When NaCu2ThCl8 (P-1, no. 2) is calculated with r²SCAN+rVV10 shifted to the HSE06 gap, the refractive index at 51° from [001] at a wavelength of 589 nm is 1.65, the refractive index at 589 nm for light polarized at 48° to a is 1.81 and the refractive index for 589 nm light polarised at an angle of 41° to the b-axis is 1.88.
When Ca3PdAu2Sn3 (P-62m, no. 189) is calculated with DFT-r2SCAN, the Sn 5p orbital occupancy per atom is 3.3 and the occupied Sn 5p band centre relative to EF is -2.62 eV.
We ran DFT-r2SCAN on BaAg2F6 (C2/c, no. 15) and found that its hole effective mass at 14° from the normal to the ab plane is 9.5 m0 and its m* of holes at 14° from the a-axis is 25 m0.
We ran DFT-HSE06 on AcZnTaO5 (C2/c) and found that its theoretical minimum direct band gap is 5.17 eV, its theoretical electronic band gap Eg with SOC included is 5.08 eV and its theoretical lowest direct energy gap with spin–orbit effects is 5.08 eV.
When Hf3Mn2In3 (P-62m) is calculated with DFT-r2SCAN, the Bader volume averaged over Hf sites is 16.6 Å3, the Bader volume averaged over Mn sites is 18.1 Å3 and the Bader volume averaged over In sites is 24.0 Å3.
We ran r²SCAN shifted to the HSE06 gap on BiBO3 (P2/c, no. 13) and found that its long-wavelength refractive index is 2.07, its ε_inf is 4.30, its n at 589 nm is 2.14, its double refraction at long wavelengths is 0.124, its Δn(589 nm) is 0.138 and its Abbe number is 25.
When Bi2ZnVO6 (Cm, no. 8) is calculated with r²SCAN+U shifted to the HSE06 gap, the long-wavelength refractive index is 2.26, the ε_inf is 5.12, the n at 589 nm is 2.34, the double refraction at long wavelengths is 0.078, the Δn(589 nm) is 0.097 and the direct absorption edge (α = 1 μm⁻¹) is 3.19 eV.
We ran DFT-r2SCAN on MnTiVS4 (Cm) and found that its G-modulus is 44.9 GPa, its Young modulus is 112 GPa, its Poisson coefficient is 0.25, its crystal density is 3.79 g/cc, its bulk modulus −V(∂P/∂V) is 73.3 GPa and its AU is 0.12.
When Li2PuMo2O10 (P-1, no. 2) is calculated with r²SCAN+U, the Bader volume averaged over Li sites is 3.3 Å3, the Bader volume averaged over Pu sites is 14.7 Å3, the Bader volume averaged over Mo sites is 10.8 Å3 and the Bader volume averaged over O sites is 18.0 Å3.
When CaMgZnF6 (P-31c) is calculated with r²SCAN shifted to the HSE06 gap, the long-wavelength refractive index is 1.42, the ε_inf is 2.02, the n at 589 nm is 1.43, the double refraction at long wavelengths is 0.010, the Δn(589 nm) is 0.010 and the Abbe number is 110.
When La2CuTiS5 (Cmc21, no. 36) is calculated with DFT-r2SCAN, the shortest Cu–S bond length is 2.26 angstrom, the shortest Ti–S bond length is 2.35 angstrom and the shortest La–S bond length is 2.89 angstrom.
We ran r²SCAN+rVV10 on Rb2LiNbCl6 (C2/m) and found that its formation energy per atom is -2.0 eV per atom.
We ran DFT-r2SCAN on BaNiPu2S4 (Cmcm) and found that its Ba 5d partial density of states at the Fermi level per eV per Ba atom is 0.021, its Ni 3d partial density of states at the Fermi level per eV per Ni atom is 0.097, its Pu 6d partial density of states at the Fermi level per eV per Pu atom is 0.033, its Pu 5f partial density of states at the Fermi level per eV per Pu atom is 0.33 and its S 3p partial density of states at the Fermi level per eV per S atom is 0.012.
We ran DFT-r2SCAN on KCrHfS4 (P2/m, no. 10) and found that its magnetic moment per atom is 0.0 μB per atom.
We ran r²SCAN+SOC on C15H10F2N2O5 (Pc, no. 7) and found that its valence-band spin-splitting energy is 0.00 meV and its conduction-band spin splitting is 0.00 meV.
We ran DFT-HSE06 on AlNSBr3 (P21/c, no. 14) and found that its theoretical minimum direct band gap is 2.69 eV and its theoretical electronic band gap Eg with SOC included is 2.62 eV.
We ran DFT-r2SCAN on Ta4SiC2P (P-6m2) and found that its Bader volume averaged over Ta sites is 12.4 Å3, its Bader volume averaged over Si sites is 18.2 Å3, its Bader volume averaged over C sites is 11.6 Å3 and its Bader volume averaged over P sites is 18.0 Å3.
We ran r²SCAN+U on BaCuFeCmO5 (P4mm, no. 99) and found that its magnitude of the spin contribution to the copper magnetic moment in the presence of SOC is 0.59 μ_B, its magnitude of the spin contribution to the iron magnetic moment in the presence of SOC is 3.69 μ_B and its Cm-site μ_spin magnitude (incl. SO coupling) is 6.29 μ_B.
We ran DFT-r2SCAN on CsCl-type NpAs and found that its colour parameter L* is 74, its CIELAB a* is -4, its b* coordinate in CIELAB colour space is 5 and its chroma C* is 7.
When Ti2S3 (C2/m) is calculated with DFT-HSE06, the theoretical minimum direct band gap is 0.52 eV.
We ran DFT-r2SCAN on YbAlB4 (Cmmm, no. 65) and found that its distance between nearest boron atoms is 1.73 angstrom, its shortest Al–B bond length is 2.26 angstrom and its shortest Yb–B bond length is 2.61 angstrom.
We ran DFT-r2SCAN on Ca3Ni2Ga4 (C2/m, no. 12) and found that its plasma frequency ωp is 3.03 eV, its vF,rms is 3.89 ×10⁵ m/s, its ρ·λ is 22.0 ×10⁻¹⁶ Ω m², its ħω_p,min is 2.10 eV, its largest intraband plasma frequency is 3.80 eV and its ρλ product along the best axis is 14.6 ×10⁻¹⁶ Ω m².
We ran DFT-r2SCAN on FeAlB (Pmma, no. 51) and found that its magnetization is 0.26 T and its degree of spin polarisation at the Fermi energy is -21 %.
When YBeF5 (C2/c, no. 15) is calculated with DFT-r2SCAN, the electron band mass is 0.64 m0.
When Hf2Fe3Ir (R-3m) is calculated with DFT-r2SCAN, the ε1 at 633 nm is -1.5 and the ε2 at 633 nm is 32.
When LaAgSbH (P4/nmm) is calculated with DFT-r2SCAN, the theoretical electronic band gap Eg with SOC included is 0.00 eV.
When KCu(CO3)F (Pmc21, no. 26) is calculated with DFT-HSE06, the theoretical minimum direct band gap is 3.82 eV.
When SrNb8O14 (Pbam) is calculated with r²SCAN+SOC, the valence-band spin-splitting energy is 0.00 meV, the valence-band linear Rashba/Dresselhaus spin-splitting coefficient is 0.00 eV Å, the conduction-band spin splitting is 0.00 meV and the CB spin-splitting coefficient α is 0.00 eV Å.
We ran DFT-r2SCAN on Li3PrSb2 (P-3m1, no. 164) and found that its Im ε_inter at ħω = 0.5 eV is 0.08, its Im ε_inter at ħω = 0.75 eV is 0.04, its Im ε_inter at ħω = 1 eV is 3.2, its Im ε_inter at ħω = 1.25 eV is 11, its Im ε_inter at ħω = 1.5 eV is 12 and its Im ε_inter at ħω = 2 eV is 13.
When SmAuIn (P-62m, no. 189) is calculated with DFT-r2SCAN, the λ_dip (reflectance) is 510 nm and the reflectance at the dip is 48 %.
We ran DFT-r2SCAN on BiMg2O4 (Fd-3m, no. 227) and found that its Bader volume averaged over Bi sites is 18.4 Å3, its Bader volume averaged over Mg sites is 4.6 Å3 and its Bader volume averaged over O sites is 14.7 Å3.
When CaMnF5 (C2/c) is calculated with r²SCAN+U, the maximum integrated spin magnetization within an atomic sphere is 3.25 μ_B and the relative energy of the lowest-lying non-altermagnetic spin structure (lowest altermagnet taken as zero) is 0.0 meV per magnetic atom.